{"compound": "ScGaZnO4", "space_group": "R3m", "system": "Pb substituting for Sc, 1 in 4", "method": "WC", "remark": "doubtful", "net spin moment of the cell [μB]": 0.000, "largest spin moment on one atom [μB]": 0.000}
{"compound": "Cs2ReCl6", "space_group": "Fm-3m", "system": "W substituting for Re, 1 in 4", "method": "vdW-DF2", "net spin moment of the cell [μB]": 11, "largest spin moment on one atom [μB]": 2.231}
{"compound": "rhombohedral KBr", "space_group": "R3̄m", "system": "Se-for-Br substitution, -2.4% biaxial strain in the (111) plane, 1/16 doping", "method": "PBE+D3", "net spin moment of the cell [μB]": 1, "largest spin moment on one atom [μB]": 0.819}
{"compound": "trigonal ordered Cd₀.₂₅Zn₀.₇₅O", "space_group": "P3m1", "system": "neutral Zn vacancy (site 1 of 3), 32 atoms/cell", "method": "PBE", "remark": "doubtful: the moment doesn't fit the electron count, so bands are partly filled on this k-mesh", "net spin moment of the cell [μB]": 1.836, "largest spin moment on one atom [μB]": 0.351}
{"compound": "hexagonal ordered In₀.₅Ga₀.₅Te", "space_group": "P6̄m2", "system": "Pb-for-Ga substitution, 12.5% Pb-doped", "method": "PBE+D3(BJ)", "remark": "doubtful: the moment doesn't fit the electron count, so bands are partly filled on this k-mesh", "net spin moment of the cell [μB]": 0.605, "largest spin moment on one atom [μB]": 0.062}
{"compound": "trigonal ordered Cd₀.₅Zn₀.₅S", "space_group": "P3m1", "system": "N-for-S substitution (next to 3 Cd and 1 Zn), 12.5% N-doped", "method": "PBE", "remark": "doubtful", "net spin moment of the cell [μB]": 0.194, "largest spin moment on one atom [μB]": 0.065}
{"compound": "Rb2MnS2", "space_group": "Ibam", "system": "Bi substituting for Mn, 1 in 6", "method": "r²SCAN+rVV10", "remark": "not the ground state", "net spin moment of the cell [μB]": 26, "largest spin moment on one atom [μB]": 4.226}
{"compound": "trigonal K₂SnGeSb₂", "space_group": "P3m1", "system": "Bi-for-Sn substitution (site 1 of 2), substituted fraction x = 1/8", "method": "PBEsol", "remark": "doubtful: the moment doesn't fit the electron count, so bands are partly filled on this k-mesh", "net spin moment of the cell [μB]": 0.704, "largest spin moment on one atom [μB]": 0.042}
{"compound": "α-Si₃N₄", "space_group": "P31c", "system": "neutral N vacancy (site 1 of 4), 28 atoms/cell", "method": "PBE", "net spin moment of the cell [μB]": 1, "largest spin moment on one atom [μB]": 0.093}
{"compound": "Mo2S2SeTe", "space_group": "P3m1", "system": "neutral Mo-on-Te antisite, 24-atom cell", "method": "PBEsol", "net spin moment of the cell [μB]": 1.999, "largest spin moment on one atom [μB]": 1.469}
{"compound": "InCuGa2O4", "space_group": "P-6m2", "system": "P substituting for O (next to 1 Cu and 3 Ga), 1 in 16", "method": "r2SCAN", "net spin moment of the cell [μB]": 1, "largest spin moment on one atom [μB]": 0.248}
{"compound": "MoS2", "system": "Fe substituting for Mo in a sheet, 1 in 12", "method": "PBE+U", "net spin moment of the cell [μB]": 2, "largest spin moment on one atom [μB]": 2.518}
{"compound": "rhombohedral KBe₂BO₃F₂", "space_group": "R32", "system": "neutral F vacancy, 36 atoms/cell", "method": "r²SCAN+rVV10", "net spin moment of the cell [μB]": 1, "largest spin moment on one atom [μB]": 0.052}
{"compound": "InGaSe2", "system": "Pb substituting for Ga in a sheet, 1 in 9", "method": "PBEsol", "remark": "doubtful: the moment doesn't fit the electron count, so bands are partly filled on this k-mesh", "net spin moment of the cell [μB]": 0.500, "largest spin moment on one atom [μB]": 0.049}
{"compound": "NaLiNb2O6", "space_group": "R3", "system": "Hg substituting for Li, 1 in 4", "method": "PBE", "net spin moment of the cell [μB]": 1, "largest spin moment on one atom [μB]": 0.237}
{"compound": "trigonal ordered Si₀.₅Ge₀.₅", "space_group": "P3m1", "system": "Mn-for-Si substitution (site 3 of 8), substituted fraction x = 1/24", "method": "PBEsol", "remark": "doubtful: the moment doesn't fit the electron count, so bands are partly filled on this k-mesh", "net spin moment of the cell [μB]": 3.246, "largest spin moment on one atom [μB]": 3.127}
{"compound": "trigonal GaAl₂AsSb₂", "space_group": "P3m1", "system": "Se-for-Sb substitution (next to 1 Al and 3 Ga), substituted fraction x = 1/8", "method": "LDA", "remark": "doubtful", "net spin moment of the cell [μB]": 0.000, "largest spin moment on one atom [μB]": 0.000}
{"compound": "cubic TiNbCo₄", "space_group": "F4̄3m", "system": "Mo-for-Nb substitution, substituted fraction x = 1/4", "method": "revPBE", "remark": "doubtful", "net spin moment of the cell [μB]": 5.749}
{"compound": "tetragonal ordered Sc₀.₆Al₀.₄N", "space_group": "I4/mmm", "system": "O-for-N substitution (next to 4 Al and 2 Sc), 10% O-doped", "method": "PBEsol", "remark": "doubtful", "net spin moment of the cell [μB]": 0.231, "largest spin moment on one atom [μB]": 0.040}
{"compound": "trigonal Mg₂Cd₂Se₃Te", "space_group": "P3m1", "system": "neutral Cd vacancy (next to 4 Se), 32 atoms/cell", "method": "LDA", "remark": "doubtful", "net spin moment of the cell [μB]": 0.341, "largest spin moment on one atom [μB]": 0.045}
{"compound": "stannite Cu₂HgSnSe₄", "space_group": "I4̄2m", "system": "Mn-for-Cu substitution, 25% Mn-doped", "method": "LDA", "remark": "doubtful: the moment doesn't fit the electron count, so bands are partly filled on this k-mesh", "net spin moment of the cell [μB]": 4.397, "largest spin moment on one atom [μB]": 3.912}
{"compound": "double perovskite Ba2MnMoO6", "space_group": "Fm-3m", "system": "Rb substituting for Ba, 25% Rb", "method": "HSE06", "net spin moment of the cell [μB]": 8.999, "largest spin moment on one atom [μB]": 4.218}
{"compound": "Mo4S5Se3", "space_group": "P3m1", "system": "Fe substituting for Mo (site 3 of 4), 1 in 12", "method": "vdW-DF", "net spin moment of the cell [μB]": 1.993, "largest spin moment on one atom [μB]": 1.230}
{"compound": "triclinic SiO₂", "space_group": "P1", "system": "N-for-O substitution (site 3 of 8), substituted fraction x = 1/16", "method": "r2SCAN", "net spin moment of the cell [μB]": 1, "largest spin moment on one atom [μB]": 0.545}
{"compound": "Al4P3As", "space_group": "I-42m", "system": "Ge substituting for As, under -0.5% of biaxial strain in the (001) plane, 1 in 4", "method": "LDA", "remark": "doubtful", "net spin moment of the cell [μB]": 0.190, "largest spin moment on one atom [μB]": 0.025}
{"compound": "Mg3MnTe4", "space_group": "P-4m2", "system": "neutral Mn vacancy, 32-atom cell", "method": "LDA", "net spin moment of the cell [μB]": 3, "largest spin moment on one atom [μB]": 4.408}
{"compound": "trigonal ordered MoSe₁.₅Te₀.₅", "space_group": "P3m1", "system": "In-for-Mo substitution (next to 3 Se and 3 Te), substituted fraction x = 1/8", "method": "r²SCAN+D3(BJ)", "remark": "doubtful: the moment doesn't fit the electron count, so bands are partly filled on this k-mesh", "net spin moment of the cell [μB]": 0.875, "largest spin moment on one atom [μB]": 0.274}
{"compound": "tetragonal Mg₂CdZnO₄", "space_group": "P4mm", "system": "Au-for-Zn substitution, substituted fraction x = 1/4", "method": "PBE", "remark": "doubtful", "net spin moment of the cell [μB]": 0.232, "largest spin moment on one atom [μB]": 0.093}
{"compound": "tetragonal Mg₂SnSiN₄", "space_group": "I4̄", "system": "Ga-for-Si substitution, substituted fraction x = 1/4", "method": "PBE+D3", "net spin moment of the cell [μB]": 1, "largest spin moment on one atom [μB]": 0.179}
{"compound": "trigonal InAlPAs", "space_group": "P3m1", "system": "neutral P vacancy, 36 atoms/cell", "method": "PBEsol", "remark": "doubtful", "net spin moment of the cell [μB]": 0.250, "largest spin moment on one atom [μB]": 0.014}
{"compound": "trigonal InGa₃SeS₃", "space_group": "P3m1", "system": "P-for-Se substitution, substituted fraction x = 1/4", "method": "PBE+D3(BJ)", "remark": "doubtful: the moment doesn't fit the electron count, so bands are partly filled on this k-mesh", "net spin moment of the cell [μB]": 0.556, "largest spin moment on one atom [μB]": 0.070}
{"compound": "NaOH", "system": "P substituting for O in a sheet, 25% P", "method": "PBE", "net spin moment of the cell [μB]": 1, "largest spin moment on one atom [μB]": 0.085}